{"compound": "α-PbO2-type TiO2 with 1 Dy and 1 Ta both substituting for Ti per 8 formula units", "system": "most stable configuration found, fully relaxed cell", "method": "DFT-PBEsol", "remark": "the same calculation in r2SCAN+rVV10 missed its lab check; the α-PbO2-type cell is partly reconstructed; these methods wrongly put other TiO2 phases below rutile; the α-PbO2-type cell's phonons weren't tested", "energy difference ΔE relative to the rutile structure [meV per formula unit]": -84.9}
{"compound": "TiO2 (brookite, 2 Si in place of Ti per 8 f.u. cell)", "system": "one special quasirandom structure, stress-free", "method": "HSE06 on r2SCAN+rVV10 geometries", "remark": "the same calculation in r2SCAN+rVV10 missed its lab check; these methods wrongly put other TiO2 phases below rutile; the brookite cell's phonons weren't tested", "energy difference ΔE relative to the rutile structure [meV per formula unit]": -32.3}
{"compound": "anatase TiO2 co-doped with 1 Al on Ti and 1 F on O sites per 8 formula units", "system": "most stable configuration found, fully relaxed cell", "method": "HSE06 on r2SCAN+rVV10 geometries", "remark": "the same calculation in r2SCAN+rVV10 missed its lab check; these methods wrongly put other TiO2 phases below rutile", "energy difference ΔE relative to the rutile structure [meV per formula unit]": -50.2}
{"compound": "α-PbO2-type TiO2 with 4 Ga and 4 Sb both substituting for Ti per 8 formula units", "system": "most stable configuration found, fully relaxed cell", "method": "DFT-PBEsol", "remark": "the same calculation in r2SCAN+rVV10 missed its lab check; these methods wrongly put other TiO2 phases below rutile; the α-PbO2-type cell's phonons weren't tested", "energy difference ΔE relative to the rutile structure [meV per formula unit]": 38.9}